Calculated properties

r²SCAN+rVV10 gives C2/c Ta2O5(100) on Fm-3m Rh(111) (remark: this method missed its lab check) a bulk static dielectric constant of the film material along the film normal of 28.0 and a bulk ε_∞ of the film material along the surface normal of 5.12.
r²SCAN+rVV10 gives the Pca2₁ ZrO₂(210)/Fm3̄m Al(111) interface (remark: this method missed its lab check) a bulk static dielectric constant of the film material along the film normal of 22.7 and a bulk ε_∞ of the film material along the surface normal of 5.02.
r²SCAN+rVV10 gives the P4₁2₁2 SiO₂(100)/P6₃/mmc Ru(101̄1) interface (remark: this method missed its lab check) a bulk static dielectric constant of the film material along the film normal of 4.10 and a bulk ε_∞ of the film material along the surface normal of 2.25.
r²SCAN+rVV10 gives the Pbca HfO₂(011)/Fm3̄m Al(111) interface (remark: this method missed its lab check) a bulk static dielectric constant of the film material along the film normal of 19.6 and a bulk ε_∞ of the film material along the surface normal of 4.79.
r²SCAN+rVV10 predicts that F-43m BN(110) on P42/mnm RuO2(100) (remark: this method missed its lab check) has a bulk static dielectric constant of the film material along the film normal of 6.94 and a bulk ε_∞ of the film material along the surface normal of 4.47.
r²SCAN+rVV10 predicts that P42/nmc ZrO2(101) on Pm-3m NiAl(111) (remark: this method missed its lab check) has a bulk static dielectric constant of the film material along the film normal of 49.9 and a bulk ε_∞ of the film material along the surface normal of 5.11.
r²SCAN+rVV10 gives the Pnma LaLuO₃(100)/P6̄m2 WN(101̄2) interface (remark: this method missed its lab check) a bulk static dielectric constant of the film material along the film normal of 25.0 and a bulk ε_∞ of the film material along the surface normal of 4.44.
r²SCAN+rVV10 gives Pnma YF3(010) on Pm-3m RuAl(100) (remark: this method missed its lab check) a bulk static dielectric constant of the film material along the film normal of 8.93 and a bulk ε_∞ of the film material along the surface normal of 2.59.
r²SCAN+rVV10 gives I41/amd HfSiO4(110) on Fm-3m NbN(100) (remark: this method missed its lab check) a bulk static dielectric constant of the film material along the film normal of 11.4 and a bulk ε_∞ of the film material along the surface normal of 3.66.
r²SCAN+rVV10 predicts that P63/mmc BN(0001) on monolayer HfSe2 (remark: this method missed its lab check) has a bulk static dielectric constant of the film material along the film normal of 3.34 and a bulk ε_∞ of the film material along the surface normal of 2.77.
r²SCAN+rVV10 gives the Fm3̄m BaF₂(110)/P6₃/mmc Ru(101̄0) interface (remark: this method missed its lab check) a bulk static dielectric constant of the film material along the film normal of 7.33 and a bulk ε_∞ of the film material along the surface normal of 2.30.
r²SCAN+rVV10 gives the Pnma YScO₃(110)/1L-MoS₂ interface (remark: this method missed its lab check) a bulk static dielectric constant of the film material along the film normal of 24.8 and a bulk ε_∞ of the film material along the surface normal of 4.36.
r²SCAN+rVV10 predicts that the Fm3̄m CaF₂(111)/Fm3̄m CoSi₂(111) interface (remark: this method missed its lab check) has a bulk static dielectric constant of the film material along the film normal of 7.05 and a bulk ε_∞ of the film material along the surface normal of 2.20.
r²SCAN+rVV10 predicts that the P3̄m1 La₂O₃(0001)/Fm3̄m ZrN(100) interface (remark: this method missed its lab check) has a bulk static dielectric constant of the film material along the film normal of 24.9 and a bulk ε_∞ of the film material along the surface normal of 4.42.
r²SCAN+rVV10 predicts that P-3m1 Mg(OH)2(0001) on Fm-3m TaC(100) (remark: this method missed its lab check) has a bulk static dielectric constant of the film material along the film normal of 4.10 and a bulk ε_∞ of the film material along the surface normal of 2.56.
r²SCAN+rVV10 gives the Fd3̄m C(100)/P4₂/mnm MoO₂(001) interface (remark: this method missed its lab check) a bulk static dielectric constant of the film material along the film normal of 5.79 and a bulk ε_∞ of the film material along the surface normal of 5.79.
r²SCAN+rVV10 gives the P4₁2₁2 TeO₂(101)/Fm3̄m Ag(111) interface (remark: this method missed its lab check) a bulk static dielectric constant of the film material along the film normal of 21.9 and a bulk ε_∞ of the film material along the surface normal of 5.22.
r²SCAN+rVV10 gives the Fm3̄m BaF₂(111)/Fm3̄m Ir(110) interface (remark: this method missed its lab check) a bulk static dielectric constant of the film material along the film normal of 7.33 and a bulk ε_∞ of the film material along the surface normal of 2.30.
r²SCAN+rVV10 predicts that P4/nmm LaOBr(001) on Fm-3m Pt(100) (remark: this method missed its lab check) has a bulk static dielectric constant of the film material along the film normal of 11.1 and a bulk ε_∞ of the film material along the surface normal of 4.27.
r²SCAN+rVV10 predicts that the I4₁/amd ZrSiO₄(110)/Im3̄m Mo(110) interface (remark: this method missed its lab check) has a bulk static dielectric constant of the film material along the film normal of 12.5 and a bulk ε_∞ of the film material along the surface normal of 3.83.
r²SCAN+rVV10 predicts that the P3₁21 GeO₂(101̄0)/P6₃/mmc Ru(101̄1) interface (remark: this method missed its lab check) has a bulk static dielectric constant of the film material along the film normal of 6.02 and a bulk ε_∞ of the film material along the surface normal of 2.99.
r²SCAN+rVV10 predicts that the P4₂/nmc HfO₂(001) (distorted by relaxation)/Im3̄m Ta(100) interface (remark: this method missed its lab check) has a bulk static dielectric constant of the film material along the film normal of 16.9 and a bulk ε_∞ of the film material along the surface normal of 4.48.
r²SCAN+rVV10 gives the P4₂/nmc HfO₂(101)/P6₃/mmc Co(0001) interface (remark: this method missed its lab check) a bulk static dielectric constant of the film material along the film normal of 66.3 and a bulk ε_∞ of the film material along the surface normal of 4.78.
r²SCAN+rVV10 gives P-1 HfZrO4(101) on Fm-3m Ag(110) (remark: this method missed its lab check) a bulk static dielectric constant of the film material along the film normal of 17.3 and a bulk ε_∞ of the film material along the surface normal of 4.57.
r²SCAN+rVV10 gives the I4₁/amd HfSiO₄(101)/Im3̄m Mo(110) interface (remark: this method missed its lab check) a bulk static dielectric constant of the film material along the film normal of 11.4 and a bulk ε_∞ of the film material along the surface normal of 3.77.
r²SCAN+rVV10 gives the P6₃mc BeO(101̄0)/P4₂/mnm IrO₂(101) interface (remark: this method missed its lab check) a bulk static dielectric constant of the film material along the film normal of 6.71 and a bulk ε_∞ of the film material along the surface normal of 2.95.
r²SCAN+rVV10 gives the C2/m Al₂O₃(100)/Pnma SrRuO₃(010) interface (remark: this method missed its lab check) a bulk static dielectric constant of the film material along the film normal of 8.03 and a bulk ε_∞ of the film material along the surface normal of 3.01.
r²SCAN+rVV10 predicts that P4/nmm LaOBr(001) on I4/mmm WSi2(101) (remark: this method missed its lab check) has a bulk static dielectric constant of the film material along the film normal of 11.1 and a bulk ε_∞ of the film material along the surface normal of 4.27.
r²SCAN+rVV10 gives the I4̄2m Zr₃GeO₈(101)/Fm3̄m Pt(111) interface (remark: this method missed its lab check) a bulk static dielectric constant of the film material along the film normal of 24.4 and a bulk ε_∞ of the film material along the surface normal of 4.86.
r²SCAN+rVV10 predicts that the P1̄ HfZrO₄(001)/Im3̄m W(100) interface (remark: this method missed its lab check) has a bulk static dielectric constant of the film material along the film normal of 15.5 and a bulk ε_∞ of the film material along the surface normal of 4.53.
r²SCAN+rVV10 gives the I4₁/amd HfSiO₄(101)/Fm3̄m Ni(111) interface (remark: this method missed its lab check) a bulk static dielectric constant of the film material along the film normal of 11.4 and a bulk ε_∞ of the film material along the surface normal of 3.77.
r²SCAN+rVV10 gives the P4₂/mnm MgF₂(100)/1L-MoS₂ interface (remark: this method missed its lab check) a bulk static dielectric constant of the film material along the film normal of 5.29 and a bulk ε_∞ of the film material along the surface normal of 1.96.